First-principles data

- hexagonal Mg₂TaAlB₈ (P6/mmm): DFT-r2SCAN ε_2^inter(3 eV) 6.4, ε_2^inter(5 eV) 7.6
- triclinic C₂₂H₂₉BO₄ (P1): r²SCAN+rVV10 conduction-band effective mass 4.60 m₀
- monoclinic Tl₂Ag₂Se₃S (C2): r²SCAN+rVV10 DOS at the Fermi level (SOC included) 0.004 per eV per atom
- GdNi2Ga3 (P6/mmm): DFT-r2SCAN ε_2^inter(3 eV) 13, ε_2^inter(5 eV) 9.6
- orthorhombic CrCoB (Fmmm): DFT-r2SCAN formation energy from the elements -0.18 eV per atom
- monoclinic Cs₃LiCe₂Se₆ (C2/m): r²SCAN+rVV10 mean atomic volume 32.6 Å3/atom
- orthorhombic CoRuIr₂O₈ (Cmmm): r²SCAN+U formation energy from the elements -1.14 eV per atom
- rhombohedral CeCr₂VO₆ (R3): r²SCAN+U electron eff. mass (ab plane) 15 m₀, effective electron mass in the c direction 11 m₀
- orthorhombic La₂Se₃ (Pnma): r²SCAN+rVV10 shifted to the HSE06 gap theoretical offset of the absorption onset above the band gap 0.70 eV, lowest photon energy with direct absorption coefficient α_dir ≥ 10 μm⁻¹ 2.69 eV, direct absorption coefficient at 589 nm 4.2 per μm, theoretical maximum power conversion efficiency of a 0.5 μm thick solar cell from direct absorption 16.2 %
- hexagonal CsMo₃Se₃ (P6₃/m): r²SCAN+rVV10 main component V_zz of the EFG tensor at Cs 6.52 ×10²¹ V/m², electric field gradient asymmetry η at the cesium nucleus 0.00, Cs quadrupolar coupling constant C_Q (absolute value) 0.541 MHz, highest-frequency Cs NQR line 0.116 MHz, main component V_zz of the EFG tensor at Mo -6.63 ×10²¹ V/m², electric field gradient asymmetry η at the molybdenum nucleus 0.68
- YBr2F (P63/mmc): r²SCAN+rVV10 electron eff. mass (ab plane) 0.69 m₀, effective electron mass in the c direction 21 m₀
- rhombohedral SrCo₂Si (R3̄m): DFT-r2SCAN magnetic moment per atom 0.00 Bohr magnetons per atom
- orthorhombic La₃Pd₄P₄ (Immm): DFT-r2SCAN K_0 116 GPa
- monoclinic C₄H₁₇N₂O₁₂P₃Zn₂ (Pc): r²SCAN+rVV10 rate of change of the band gap with pressure 92.8 meV/GPa, theoretical bandgap volume deformation potential α_V -3.19 eV, theoretical V(∂E_g^dir/∂V) -3.32 eV, bulk modulus under hydrostatic loading 34.4 GPa
- tetragonal LaYInAl (P4mm): DFT-r2SCAN main component V_zz of the EFG tensor at La -4.25 ×10²¹ V/m², electric field gradient asymmetry η at the lanthanum nucleus 0.00, La quadrupolar coupling constant C_Q (absolute value) 21.2 MHz, highest-frequency La NQR line 4.54 MHz, main component V_zz of the EFG tensor at Y 1.91 ×10²¹ V/m², electric field gradient asymmetry η at the yttrium nucleus 0.00
- orthorhombic ZrP₂S₆ (Fdd2): r²SCAN+rVV10 energy above the hull (EAH) 16 meV/atom, cohesion energy 4.28 eV per atom, density 2.41 g/cm³
- orthorhombic Ga₂CrPuO₈ (Cmmm): DFT-r2SCAN site-resolved magnetic moment (Cr) 1.66 μ_B, site-resolved magnetic moment (Pu) 2.24 μ_B
- FeH2P3O10 (P21/c): r²SCAN+U Bader partial charge averaged over Fe sites 2.08 e, Bader partial charge averaged over H sites 0.67 e, Bader partial charge averaged over P sites 3.89 e, Bader partial charge averaged over O sites -1.51 e
- Na2AuInI6 (R3): r²SCAN+rVV10 5d orbital population per Au atom (occupied states) 9.8, mean energy of the filled gold 5d states measured from the valence band edge -2.36 eV, 5s orbital population per In atom (occupied states) 1.1, mean energy of the filled indium 5s states measured from the valence band edge -5.76 eV, 5p orbital population per In atom (occupied states) 1.7, 5p orbital population per I atom (occupied states) 5.4
- trigonal Ba₆As₃Br₂Cl (P3̄m1): r²SCAN+rVV10 theoretical electronic band gap 1.32 eV
- Cs2RbNiBr6 (P-3m1): r²SCAN+U+rVV10 closest Ni–Br contact distance 2.54 angstrom, closest Rb–Br contact distance 3.35 angstrom, closest Cs–Br contact distance 3.61 angstrom
- hexagonal SmAgPb (P6₃mc): DFT-r2SCAN electronic density of states at the Fermi level N(E_F) 0.13 per eV per atom
- tetragonal DyNi₁₀Si₂ (P4/nmm): DFT-r2SCAN ε_2^inter(3 eV) 12, ε_2^inter(5 eV) 5.8
- monoclinic Au₃Ga₂Bi₂ (C2/m): DFT-r2SCAN ε_2^inter(0.5 eV) 58, ε_2^inter(0.75 eV) 53, ε_2^inter(1 eV) 60, ε_2^inter(1.25 eV) 43, ε_2^inter(1.5 eV) 34, ε_2^inter(2 eV) 23
- monoclinic Pt₈GaSi₂ (C2/m): DFT-r2SCAN Bader partial charge averaged over Pt sites -0.57 e, Bader partial charge averaged over Ga sites 0.96 e, Bader partial charge averaged over Si sites 1.80 e
- trigonal Bi₄As₂S₃ (P3̄m1): r²SCAN+rVV10 main component V_zz of the EFG tensor at As 1.16 ×10²¹ V/m², electric field gradient asymmetry η at the arsenic nucleus 0.00, As quadrupolar coupling constant C_Q (absolute value) 8.72 MHz, highest-frequency As NQR line 4.36 MHz
- tetragonal AgCuAl₂S₄ (I4̄2m): DFT-r2SCAN K_0 81 GPa
- trigonal NiRhRuO₆ (P3̄1c): r²SCAN+U shifted to the HSE06 gap theoretical offset of the absorption onset above the band gap 0.15 eV, lowest photon energy with direct absorption coefficient α_dir ≥ 10 μm⁻¹ 0.96 eV, direct absorption coefficient at 589 nm 23 per μm, theoretical maximum power conversion efficiency of a 0.5 μm thick solar cell from direct absorption 22.6 %
- Cs3La2NpSe6 (C2/m): r²SCAN+rVV10 conduction-band effective mass 0.59 m₀
- Mg4Rh2Bi5 (P2/m): DFT-r2SCAN unscreened free-carrier plasma energy ħω_p 5.65 eV, minimum Drude plasma frequency over polarization directions 3.30 eV, lowest bulk plasmon energy 13.77 eV, −ε′/ε″ (633 nm) 0.72, α_s (opaque sample) 29 %, luminous transmittance of a 10 nm thick film 27 %
- orthorhombic LiBiInO₄ (Imma): DFT-r2SCAN mean atomic volume 14.3 Å3/atom
- monoclinic RbNpN₂ (C2/m): DFT-HSE06 theoretical electronic band gap 2.11 eV